Relaxed structures from a DFT study of interstitial H near the interface of amorphous HfO2 on monolayer WSe2

They can include metastable forms and reference structures, such as a clean host or a free molecule. Learned potentials proposed many of the starting structures, and made any amorphous part.

A periodic cell (H9Hf50O104Se32W16, charge +1), relaxed in r2SCAN+rVV10:
211
Lattice="13.1978 0 0 0 11.4296 0 0 0 20.1295" pbc="T T T"
Se 6.937 3.507 1.54
Se 8.603 6.395 1.537
Se 1.98 0.648 1.645
Se 5.275 0.678 1.615
Se 8.625 0.654 1.559
Se 11.921 0.662 1.615
Se 0.351 3.507 1.615
Se 3.608 3.484 1.621
Se 10.287 3.502 1.561
Se 1.991 6.382 1.628
Se 5.242 6.373 1.577
Se 11.916 6.377 1.591
Se 0.353 9.236 1.618
Se 10.277 9.246 1.586
Se 3.604 9.27 1.637
Se 6.957 9.259 1.578
W 8.615 2.569 3.205
W 6.949 5.426 3.187
W 10.251 5.416 3.214
W 5.286 8.301 3.226
W 8.61 8.293 3.222
W 6.97 11.16 3.24
W 1.979 2.55 3.304
W 5.3 2.589 3.26
W 11.894 2.563 3.275
W 0.333 5.416 3.277
W 3.623 5.4 3.259
W 1.991 8.286 3.299
W 11.898 8.274 3.268
W 0.343 11.128 3.309
W 3.642 11.146 3.308
W 10.258 11.145 3.258
Se 5.303 6.376 4.847
Se 5.342 0.693 4.941
Se 8.608 0.687 4.907
Se 3.637 3.512 4.941
Se 6.993 3.544 4.858
Se 10.225 3.533 4.901
Se 1.978 6.364 4.934
Se 8.591 6.371 4.856
Se 11.867 6.364 4.929
Se 6.955 9.239 4.889
Se 10.238 9.232 4.922
Se 1.992 0.649 4.983
Se 11.882 0.665 4.956
Se 0.322 3.525 4.956
Se 0.333 9.215 4.966
Se 3.668 9.223 4.953
H 5.832 6.699 7.05
H 2.828 5.644 7.228
O 5.489 3.424 7.261
H 8.532 7.021 7.336
H 0.404 0.351 7.529
O 0.983 2.066 7.739
O 3.564 6.072 7.687
O 0.167 10.851 7.694
O 10.999 2.519 7.787
O 6.157 6.328 7.884
O 8.448 7.71 8.011
Hf 5.994 1.717 8.099
O 2.869 9.37 8.171
O 4.062 0.946 8.264
O 8.002 1.352 8.456
O 13.141 5.032 8.469
O 1.079 7.666 8.527
Hf 12.727 3.151 8.583
Hf 5.04 4.707 8.71
O 11.975 8.637 8.912
O 6.065 11.128 8.953
Hf 2.43 1.876 9.061
O 3.218 3.779 9.104
O 10.729 6.379 9.053
Hf 3.028 7.512 9.101
Hf 0.689 9.646 9.097
Hf 9.963 2.02 9.32
Hf 10.056 8.245 9.329
O 5.04 8.507 9.348
Hf 4.106 10.469 9.278
Hf 6.873 7.479 9.483
O 8.811 3.742 9.611
Hf 12.789 6.677 9.553
O 5.848 2.9 9.707
O 9.906 11.211 9.69
O 2.132 11.385 9.783
O 8.159 9.188 9.874
Hf 7.844 11.219 9.885
O 11.831 1.328 10.179
O 0.892 2.923 10.196
O 6.524 5.493 10.168
O 4.086 6.003 10.22
O 11.342 3.63 10.303
Hf 9.969 5.172 10.616
O 1.655 6.229 10.584
O 2.297 9.025 10.601
O 8.848 7.019 10.758
O 13.098 10.565 10.918
Hf 7.344 3.302 11.019
Hf 2.424 4.357 10.96
O 8.407 1.434 11.096
O 3.217 2.096 11.102
O 13.156 8.022 11.185
O 10.538 8.976 11.242
Hf 11.211 11.115 11.284
O 11.623 6.045 11.429
O 4.296 10.754 11.352
O 6.427 7.835 11.588
O 7.089 10.485 11.696
Hf 12.685 2.641 11.753
Hf 1.748 10.975 11.824
Hf 5.266 6.055 11.885
O 8.903 4.314 12.136
Hf 1.764 7.724 12.111
Hf 8.478 8.75 12.085
O 6.315 1.901 12.315
Hf 4.408 1.28 12.423
O 0.929 4.205 12.351
O 3.807 4.644 12.375
O 6.385 4.443 12.499
O 3.854 7.786 12.453
O 0.791 1.223 12.634
O 11.269 1.268 12.628
Hf 5.307 9.358 12.595
Hf 11.751 7.649 12.655
O 9.389 10.641 12.902
Hf 7.661 0.503 13.144
O 1.417 9.47 13.165
O 11.786 3.724 13.267
O 2.971 0.153 13.362
O 0.482 7.042 13.552
O 9.781 8.062 13.557
O 5.614 11.277 13.615
O 7.178 8.924 13.726
O 11.987 9.487 13.721
O 8.598 2.232 13.816
Hf 7.867 4.208 13.93
O 3.697 2.455 14.001
Hf 0.058 5.02 14.049
O 7.97 6.219 14.113
O 5.245 6.29 14.053
Hf 10.576 2.383 14.182
O 11.473 6.202 14.202
Hf 1.878 1.523 14.446
Hf 4.278 4.346 14.41
O 2.687 5.578 14.565
O 4.831 8.982 14.619
O 0.614 3.058 14.765
Hf 10.306 9.974 14.79
O 6.236 3.845 15.046
O 10.473 0.585 15.128
Hf 9.739 6.519 15.127
Hf 6.616 7.531 15.105
Hf 0.404 9.391 15.088
O 7.67 11.408 15.144
O 9.618 4.273 15.151
Hf 3.521 7.274 15.23
O 1.216 11.284 15.461
Hf 5.598 10.748 15.56
O 2.235 8.716 15.8
O 10.226 8.31 16.037
O 11.508 2.609 16.072
O 0.079 5.138 16.08
O 11.991 10.205 16.147
O 5.16 7.055 16.413
O 2.171 2.187 16.537
O 4.213 3.957 16.521
O 7.961 6.897 16.469
O 13.178 7.84 16.56
O 6.597 9.362 16.643
O 6.045 1.142 16.667
Hf 0.219 3.191 16.81
O 3.968 11.145 16.793
O 8.113 2.862 16.859
Hf 8.221 0.777 16.998
Hf 6.183 3.374 17.033
O 2.88 6.544 17.045
O 9.561 10.654 16.983
Hf 11.402 0.568 17.052
O 10.226 5.854 17.068
Hf 10.078 3.709 17.224
Hf 1.908 0.216 17.429
Hf 12.224 6.202 17.539
O 0.037 1.207 17.635
Hf 1.707 8.042 17.73
O 9.95 1.675 17.919
Hf 10.504 9.014 17.932
O 6.447 5.12 17.987
O 11.922 4.183 18.053
Hf 3.299 3.226 18.177
O 1.377 9.95 18.243
Hf 4.609 6.39 18.263
Hf 8.024 6.396 18.342
Hf 5.016 0.519 18.43
O 1.354 3.821 18.453
O 7.259 0.005 18.582
Hf 6.888 9.39 18.622
O 5.245 2.567 18.659
O 8.747 8.387 18.717
O 3.087 1.183 18.813
O 0.721 6.473 18.831
O 11.496 7.592 18.775
O 11.485 10.662 18.768
O 9.005 4.595 18.893
H 1.206 4.693 18.864
O 6.353 7.438 18.956
O 3.501 8.034 18.954
O 3.75 4.884 19.137
H 12.378 10.523 19.116
H 3.982 8.869 19.189
O 5.115 10.094 19.182
H 8.535 3.995 19.489
H 0.386 6.721 19.707

A periodic cell (H9Hf50O104Se32W16, net moment 1 μB), relaxed in r2SCAN+rVV10:
211
Lattice="13.1978 0 0 0 11.4296 0 0 0 20.1295" pbc="T T T"
Se 5.308 0.728 1.505
Se 6.961 3.534 1.536
Se 10.315 3.534 1.55
Se 8.631 6.429 1.512
Se 2.022 0.66 1.634
Se 8.642 0.682 1.561
Se 11.952 0.695 1.571
Se 0.383 3.534 1.579
Se 3.645 3.504 1.612
Se 2.014 6.402 1.595
Se 5.271 6.407 1.55
Se 11.951 6.393 1.563
Se 0.381 9.254 1.583
Se 3.626 9.317 1.622
Se 6.992 9.305 1.56
Se 10.314 9.277 1.554
W 5.327 2.552 3.245
W 8.645 2.605 3.197
W 11.93 2.587 3.249
W 0.366 5.439 3.249
W 3.658 5.439 3.239
W 6.977 5.472 3.171
W 10.279 5.452 3.195
W 5.312 8.334 3.198
W 8.657 8.325 3.196
W 11.929 8.296 3.236
W 6.915 11.232 3.221
W 10.314 11.167 3.232
W 2.001 2.575 3.276
W 2.004 8.304 3.265
W 0.348 11.142 3.275
W 3.758 11.218 3.277
Se 7.011 3.57 4.844
Se 5.334 6.422 4.831
Se 8.621 6.41 4.84
Se 2.03 0.66 4.936
Se 8.629 0.704 4.874
Se 11.916 0.697 4.937
Se 0.355 3.549 4.932
Se 3.662 3.534 4.907
Se 10.262 3.563 4.881
Se 2.008 6.391 4.909
Se 11.9 6.392 4.904
Se 0.36 9.237 4.934
Se 3.692 9.265 4.915
Se 6.984 9.279 4.856
Se 10.276 9.26 4.898
Se 5.395 0.742 5.02
H 5.92 6.518 7.016
H 2.885 5.698 7.096
O 5.425 3.444 7.274
H 8.425 7.035 7.316
H 0.349 0.343 7.51
O 3.548 6.054 7.703
O 0.09 10.864 7.737
O 0.959 2.105 7.755
O 10.994 2.443 7.835
O 6.191 6.213 7.899
Hf 5.983 1.7 8.016
O 8.345 7.71 8.006
O 4.014 0.978 8.249
O 2.779 9.413 8.168
O 7.993 1.326 8.439
O 13.091 5.038 8.466
O 1.044 7.644 8.548
Hf 12.688 3.167 8.604
Hf 5.002 4.668 8.758
O 11.914 8.612 8.889
O 6.022 11.174 8.935
O 10.645 6.375 8.994
Hf 3.028 7.543 9.043
Hf 2.398 1.894 9.064
Hf 0.651 9.632 9.096
O 3.159 3.831 9.208
O 5.049 8.632 9.191
Hf 4.068 10.508 9.244
Hf 9.902 1.982 9.343
Hf 9.97 8.243 9.292
Hf 12.699 6.691 9.504
Hf 6.74 7.466 9.46
O 8.761 3.7 9.597
O 5.81 2.839 9.687
O 9.858 11.143 9.719
O 2.088 11.409 9.797
O 8.076 9.164 9.86
Hf 7.798 11.205 9.864
O 4.367 6.338 10.101
O 0.785 2.854 10.236
O 11.293 3.617 10.308
O 6.545 5.346 10.252
O 11.67 1.294 10.366
Hf 9.901 5.157 10.552
O 1.818 6.183 10.6
O 2.276 9.022 10.605
O 8.806 7.01 10.746
O 13.039 10.528 10.921
Hf 7.254 3.336 11.015
O 8.359 1.418 11.095
O 3.15 2.116 11.122
Hf 2.285 4.25 11.06
O 13.16 7.955 11.144
O 10.499 8.93 11.215
O 4.292 10.752 11.322
O 11.564 6.036 11.36
Hf 11.138 11.04 11.363
O 6.389 7.849 11.558
O 7.062 10.48 11.689
Hf 12.568 2.57 11.825
Hf 1.683 10.948 11.818
Hf 5.265 6.065 11.895
O 8.82 4.355 12.091
Hf 1.774 7.677 12.09
Hf 8.438 8.716 12.054
O 6.266 1.901 12.298
O 3.774 4.719 12.296
Hf 4.368 1.252 12.391
O 0.801 4.145 12.408
O 3.839 7.795 12.503
O 0.746 1.202 12.626
O 6.287 4.401 12.62
Hf 11.732 7.608 12.607
Hf 5.282 9.365 12.601
O 11.277 1.123 12.878
O 9.377 10.655 12.858
Hf 7.61 0.525 13.088
O 1.384 9.43 13.151
O 2.932 0.149 13.334
O 11.646 3.67 13.314
O 0.46 6.946 13.499
O 9.786 8.11 13.546
O 11.992 9.482 13.625
O 5.575 11.283 13.606
O 7.159 8.918 13.687
O 8.572 2.243 13.807
O 3.686 2.479 13.939
Hf 7.92 4.261 13.924
Hf 13.122 4.984 14.095
O 11.404 6.197 14.139
O 5.306 6.327 14.06
O 8.029 6.27 14.108
Hf 10.512 2.331 14.322
Hf 1.858 1.541 14.432
Hf 4.42 4.314 14.369
O 2.821 5.506 14.585
O 4.837 8.989 14.636
Hf 10.34 9.997 14.666
O 0.529 3.022 14.815
O 6.368 3.872 15.127
Hf 6.66 7.562 15.111
Hf 0.413 9.402 15.061
O 7.623 11.333 15.08
O 9.601 4.284 15.201
Hf 9.759 6.571 15.191
Hf 3.549 7.238 15.218
O 10.068 0.592 15.447
O 1.257 11.252 15.428
Hf 5.57 10.726 15.563
O 2.17 8.618 15.716
O 10.116 8.47 16.008
O 11.952 10.391 15.96
O 13.155 5.153 16.093
O 11.403 2.531 16.207
O 2.273 2.116 16.427
O 5.215 7.105 16.417
O 4.31 3.945 16.484
O 7.969 6.868 16.488
O 6.056 1.156 16.628
O 13.042 7.974 16.646
O 6.673 9.406 16.646
Hf 8.221 0.712 16.845
O 3.995 11.098 16.814
Hf 0.219 3.211 16.898
O 8.23 2.744 16.984
O 2.963 6.557 17.044
Hf 6.256 3.381 17.101
O 10.271 5.902 17.085
Hf 11.414 0.521 17.186
Hf 10.127 3.853 17.299
Hf 1.957 0.181 17.392
O 9.592 10.77 17.537
O 0.086 1.182 17.586
Hf 12.429 6.219 17.806
Hf 1.734 8.028 17.768
Hf 10.596 8.965 17.941
Hf 3.223 3.149 18.028
O 11.939 4.186 18.137
O 6.439 5.145 18.067
Hf 4.701 6.479 18.23
O 1.375 9.965 18.244
O 1.425 3.796 18.318
Hf 5.071 0.546 18.448
O 10.207 1.839 18.351
Hf 8.064 6.457 18.391
O 7.238 0.098 18.553
Hf 6.998 9.485 18.642
O 5.228 2.611 18.655
O 8.788 8.387 18.712
O 11.829 10.489 18.689
O 3.098 1.187 18.761
O 0.829 6.665 18.826
H 12.781 10.294 18.823
O 8.989 4.629 18.925
O 6.392 7.519 18.923
O 11.343 7.478 18.893
O 3.594 8.097 18.899
O 3.614 4.965 19.128
H 9.895 1.614 19.239
H 4.084 8.93 19.154
O 5.179 10.109 19.164
H 2.694 5.272 19.26
H 8.518 4.049 19.541

A periodic cell (H9Hf50O104Se32W16, charge -1), relaxed in r2SCAN+rVV10:
211
Lattice="13.1978 0 0 0 11.4296 0 0 0 20.1295" pbc="T T T"
Se 5.305 0.743 1.372
Se 6.957 3.541 1.538
Se 10.325 3.531 1.538
Se 5.282 6.434 1.534
Se 8.642 6.426 1.477
Se 10.344 9.273 1.53
Se 2.051 0.659 1.642
Se 8.641 0.671 1.566
Se 11.972 0.703 1.551
Se 0.407 3.534 1.571
Se 3.683 3.511 1.626
Se 2.031 6.406 1.588
Se 11.971 6.386 1.557
Se 0.399 9.255 1.568
Se 3.637 9.349 1.629
Se 7.022 9.348 1.563
W 5.348 2.447 3.237
W 8.658 2.609 3.184
W 11.946 2.592 3.237
W 0.388 5.435 3.243
W 3.687 5.479 3.233
W 6.985 5.511 3.156
W 10.284 5.452 3.18
W 8.707 8.304 3.172
W 11.949 8.296 3.221
W 5.331 8.351 3.185
W 10.352 11.149 3.214
W 6.816 11.315 3.211
W 2.017 2.582 3.27
W 2.006 8.307 3.257
W 0.352 11.137 3.263
W 3.855 11.276 3.265
Se 8.636 0.688 4.839
Se 7.008 3.578 4.814
Se 8.634 6.413 4.838
Se 5.357 6.454 4.828
Se 7.02 9.318 4.813
Se 2.063 0.655 4.913
Se 11.929 0.701 4.928
Se 0.372 3.548 4.926
Se 3.701 3.54 4.881
Se 10.27 3.563 4.867
Se 2.024 6.398 4.906
Se 11.913 6.388 4.888
Se 0.373 9.238 4.926
Se 3.711 9.297 4.893
Se 10.299 9.255 4.882
Se 5.418 0.756 5.137
H 2.937 5.742 7.029
H 5.943 6.491 7.012
O 5.429 3.445 7.287
H 8.407 7.067 7.298
H 0.338 0.33 7.489
O 3.547 6.052 7.714
O 0.078 10.861 7.749
O 0.95 2.102 7.761
O 10.983 2.439 7.841
O 6.194 6.201 7.908
Hf 5.974 1.684 7.992
O 8.33 7.72 8.01
O 2.763 9.408 8.181
O 4.006 0.975 8.269
O 7.984 1.317 8.445
O 13.077 5.034 8.48
Hf 12.678 3.161 8.602
O 1.031 7.639 8.557
Hf 4.999 4.657 8.765
O 11.9 8.61 8.895
O 6.011 11.17 8.949
O 10.629 6.373 8.996
Hf 3.018 7.534 9.043
Hf 2.388 1.89 9.069
Hf 0.643 9.628 9.1
O 3.15 3.826 9.217
O 5.039 8.63 9.194
Hf 9.889 1.975 9.344
Hf 9.955 8.242 9.294
Hf 4.058 10.504 9.252
Hf 12.681 6.689 9.507
Hf 6.725 7.462 9.462
O 8.748 3.692 9.602
O 5.801 2.831 9.693
O 9.845 11.135 9.725
O 2.076 11.405 9.807
O 8.063 9.161 9.873
Hf 7.783 11.203 9.873
O 4.364 6.342 10.106
O 0.772 2.849 10.239
O 11.279 3.61 10.313
O 6.537 5.341 10.264
O 11.659 1.286 10.368
Hf 9.885 5.151 10.552
O 1.817 6.179 10.606
O 2.263 9.02 10.616
O 8.794 7.006 10.749
O 13.025 10.519 10.927
Hf 7.237 3.324 11.017
O 8.347 1.411 11.102
O 3.138 2.113 11.131
Hf 2.275 4.244 11.064
O 13.149 7.945 11.149
O 10.487 8.924 11.22
O 4.287 10.744 11.331
O 11.548 6.031 11.362
Hf 11.125 11.034 11.367
O 6.378 7.846 11.566
O 7.05 10.476 11.702
Hf 12.554 2.564 11.824
Hf 1.669 10.939 11.822
Hf 5.259 6.062 11.901
O 8.806 4.356 12.094
Hf 1.765 7.67 12.095
Hf 8.426 8.71 12.061
O 6.254 1.891 12.308
O 3.764 4.717 12.297
Hf 4.357 1.242 12.394
O 0.788 4.139 12.408
O 3.828 7.792 12.516
O 0.733 1.195 12.625
O 6.272 4.392 12.627
Hf 11.72 7.602 12.611
Hf 5.274 9.36 12.617
O 11.265 1.117 12.878
O 9.366 10.648 12.866
Hf 7.597 0.517 13.102
O 1.371 9.421 13.156
O 2.919 0.141 13.335
O 11.632 3.664 13.312
O 0.448 6.936 13.5
O 9.775 8.104 13.552
O 11.981 9.473 13.63
O 5.562 11.277 13.624
O 7.151 8.909 13.697
O 8.561 2.238 13.806
O 3.675 2.473 13.94
Hf 7.91 4.258 13.927
Hf 13.107 4.976 14.094
O 11.391 6.189 14.138
O 5.302 6.324 14.068
O 8.018 6.265 14.121
Hf 10.499 2.325 14.325
Hf 1.846 1.535 14.432
Hf 4.414 4.308 14.369
O 2.815 5.501 14.583
O 4.832 8.983 14.65
Hf 10.331 9.99 14.676
O 0.512 3.01 14.808
O 6.359 3.865 15.129
Hf 6.657 7.562 15.137
Hf 0.405 9.393 15.066
O 7.615 11.333 15.092
O 9.591 4.273 15.199
Hf 9.751 6.563 15.199
Hf 3.545 7.232 15.22
O 10.061 0.585 15.445
O 1.247 11.248 15.425
Hf 5.563 10.719 15.587
O 2.168 8.614 15.712
O 10.11 8.462 16.016
O 11.947 10.388 15.957
O 13.147 5.141 16.088
O 11.391 2.522 16.207
O 2.257 2.114 16.423
O 5.207 7.094 16.426
O 4.299 3.938 16.478
O 7.968 6.849 16.506
O 6.049 1.15 16.646
O 13.041 7.96 16.635
O 6.673 9.393 16.654
O 3.979 11.096 16.816
Hf 8.211 0.708 16.861
Hf 0.209 3.198 16.896
O 8.219 2.74 16.978
O 2.953 6.55 17.043
Hf 6.246 3.378 17.105
O 10.287 5.885 17.072
Hf 11.404 0.511 17.187
Hf 10.118 3.845 17.3
Hf 1.956 0.174 17.388
O 9.583 10.759 17.53
O 0.074 1.175 17.583
Hf 12.424 6.203 17.804
Hf 1.725 8.021 17.767
Hf 3.212 3.149 18.028
Hf 10.574 8.954 17.957
O 11.932 4.17 18.137
O 6.42 5.141 18.072
Hf 4.684 6.476 18.243
O 1.36 9.959 18.23
O 10.184 1.823 18.347
O 1.412 3.798 18.307
Hf 8.04 6.449 18.421
Hf 5.063 0.549 18.483
O 7.23 0.089 18.565
O 5.21 2.621 18.649
O 8.773 8.376 18.716
Hf 6.984 9.481 18.674
O 11.818 10.479 18.685
O 3.083 1.19 18.755
O 0.821 6.659 18.823
H 12.768 10.287 18.83
O 8.977 4.618 18.916
O 6.375 7.514 18.926
O 11.336 7.462 18.884
O 3.572 8.089 18.903
O 3.601 4.958 19.128
O 5.152 10.086 19.128
H 9.896 1.606 19.246
H 4.063 8.923 19.159
H 2.686 5.265 19.291
H 8.538 4.05 19.568

A periodic cell (H9Hf50O104Se32W16, charge +1), relaxed in HSE06+D3(BJ):
211
Lattice="13.1978 0 0 0 11.4296 0 0 0 20.1295" pbc="T T T"
Se 6.918 3.542 1.544
Se 8.584 6.426 1.544
Se 1.965 0.677 1.639
Se 5.256 0.712 1.619
Se 8.605 0.689 1.56
Se 11.904 0.691 1.61
Se 0.333 3.54 1.609
Se 3.592 3.521 1.621
Se 10.268 3.536 1.567
Se 1.969 6.413 1.612
Se 5.222 6.406 1.589
Se 11.899 6.408 1.575
Se 0.338 9.267 1.611
Se 3.587 9.3 1.637
Se 6.937 9.29 1.587
Se 10.256 9.279 1.585
W 5.282 2.623 3.245
W 8.593 2.602 3.193
W 3.599 5.437 3.247
W 6.93 5.457 3.181
W 10.238 5.454 3.2
W 5.267 8.334 3.218
W 8.591 8.325 3.21
W 11.881 8.303 3.243
W 6.952 11.194 3.226
W 10.239 11.178 3.241
W 1.964 2.58 3.283
W 11.878 2.592 3.258
W 0.315 5.454 3.251
W 1.974 8.312 3.278
W 0.327 11.159 3.288
W 3.623 11.177 3.292
Se 6.973 3.576 4.838
Se 5.284 6.411 4.827
Se 8.576 6.404 4.832
Se 1.972 0.683 4.948
Se 5.321 0.725 4.908
Se 8.591 0.72 4.879
Se 11.867 0.694 4.923
Se 3.618 3.544 4.91
Se 0.309 3.559 4.917
Se 10.211 3.566 4.871
Se 1.956 6.395 4.905
Se 11.854 6.398 4.896
Se 0.314 9.244 4.927
Se 3.643 9.256 4.924
Se 6.938 9.273 4.864
Se 10.225 9.264 4.889
H 5.846 6.666 7.048
H 2.857 5.678 7.174
O 5.481 3.411 7.262
H 8.526 7.028 7.337
H 0.411 0.33 7.529
O 0.987 2.058 7.742
O 3.569 6.073 7.687
O 0.183 10.831 7.684
O 10.991 2.523 7.783
O 6.167 6.31 7.884
O 8.444 7.706 8.015
Hf 5.989 1.71 8.097
O 2.857 9.358 8.194
O 4.064 0.934 8.274
O 7.995 1.339 8.453
O 13.124 5.016 8.476
O 1.078 7.649 8.535
Hf 12.724 3.135 8.575
Hf 5.036 4.698 8.71
O 11.971 8.609 8.918
O 6.067 11.121 8.946
Hf 2.432 1.872 9.065
O 3.215 3.773 9.111
O 10.715 6.361 9.05
Hf 3.025 7.496 9.106
Hf 0.694 9.624 9.086
Hf 9.953 2.016 9.306
Hf 10.049 8.221 9.338
O 5.035 8.492 9.336
Hf 4.112 10.457 9.283
Hf 6.864 7.472 9.486
O 8.804 3.729 9.617
Hf 12.782 6.661 9.555
O 5.854 2.898 9.7
O 9.895 11.217 9.684
O 2.148 11.379 9.805
O 8.159 9.178 9.879
Hf 7.838 11.21 9.885
O 11.834 1.32 10.151
O 0.891 2.909 10.189
O 6.513 5.494 10.178
O 4.089 5.995 10.219
O 11.331 3.613 10.305
Hf 9.964 5.159 10.612
O 1.666 6.218 10.588
O 2.29 9.013 10.619
O 8.855 7.016 10.762
O 13.086 10.549 10.898
Hf 7.339 3.288 11.023
Hf 2.423 4.338 10.972
O 8.393 1.421 11.089
O 3.231 2.118 11.104
O 13.161 8 11.193
O 10.533 8.983 11.247
O 4.343 10.736 11.344
Hf 11.208 11.121 11.257
O 11.615 6.044 11.406
O 6.424 7.831 11.586
Hf 12.683 2.623 11.737
O 7.111 10.471 11.711
Hf 1.717 10.938 11.822
Hf 5.259 6.052 11.895
O 8.876 4.313 12.13
Hf 1.764 7.698 12.12
Hf 8.488 8.747 12.095
O 6.319 1.885 12.32
O 0.908 4.19 12.336
Hf 4.415 1.254 12.402
O 3.788 4.671 12.395
O 6.361 4.426 12.508
O 3.86 7.781 12.477
O 0.773 1.192 12.624
O 11.251 1.268 12.591
Hf 5.323 9.344 12.616
Hf 11.755 7.635 12.652
O 9.386 10.625 12.937
Hf 7.661 0.493 13.154
O 1.412 9.439 13.178
O 2.968 0.138 13.323
O 11.785 3.69 13.263
O 0.482 6.984 13.536
O 9.79 8.056 13.569
O 5.614 11.26 13.626
O 7.185 8.894 13.733
O 8.609 2.217 13.812
O 12.011 9.438 13.758
Hf 7.848 4.193 13.928
O 3.712 2.438 13.975
Hf 0.025 4.989 14.045
O 11.455 6.173 14.148
O 5.273 6.286 14.072
Hf 10.585 2.363 14.179
O 7.989 6.193 14.157
Hf 1.897 1.504 14.417
Hf 4.291 4.326 14.419
O 2.733 5.575 14.613
O 4.861 8.973 14.646
O 0.671 3.067 14.74
Hf 10.333 9.945 14.792
O 10.585 0.562 15.089
O 6.239 3.827 15.074
O 9.585 4.228 15.143
Hf 9.772 6.49 15.146
Hf 6.654 7.513 15.135
Hf 0.43 9.387 15.109
O 7.649 0.007 15.159
Hf 3.568 7.268 15.25
O 1.224 11.264 15.443
Hf 5.607 10.746 15.581
O 2.244 8.681 15.81
O 11.496 2.64 16.107
O 13.105 5.058 16.084
O 10.236 8.285 16.051
O 11.999 10.171 16.185
O 5.21 7.048 16.437
O 2.204 2.113 16.464
O 4.205 3.937 16.538
O 8.014 6.867 16.514
O 0.01 7.818 16.585
O 6.046 1.14 16.708
O 6.611 9.38 16.678
Hf 0.326 3.147 16.792
O 3.981 11.137 16.811
O 8.094 2.866 16.903
O 9.561 10.662 16.924
Hf 11.415 0.57 17.029
Hf 8.202 0.767 17.027
O 10.378 5.744 17.008
Hf 6.142 3.382 17.078
O 2.944 6.56 17.07
Hf 9.995 3.674 17.177
Hf 1.933 0.197 17.41
O 0.049 1.198 17.609
Hf 12.312 6.279 17.569
Hf 1.755 8.027 17.77
O 9.939 1.654 17.895
Hf 10.48 9.042 17.928
O 6.45 5.13 18.022
Hf 3.226 3.271 18.211
O 1.383 9.94 18.222
O 1.369 3.875 18.306
O 11.907 4.084 18.257
Hf 4.635 6.398 18.296
Hf 7.998 6.42 18.398
Hf 5 0.547 18.454
O 7.277 0.002 18.62
O 5.244 2.566 18.694
O 8.733 8.412 18.729
Hf 6.871 9.412 18.661
O 3.069 1.202 18.8
H 1.259 5.55 18.77
O 0.794 6.424 18.778
O 11.472 7.616 18.753
O 11.45 10.691 18.77
O 9.025 4.629 18.883
O 6.355 7.451 19.007
O 3.527 8.048 18.985
H 12.335 10.544 19.122
H 12.114 3.841 19.165
O 3.793 4.898 19.169
H 4.002 8.884 19.212
O 5.108 10.12 19.21
H 8.576 4.041 19.5
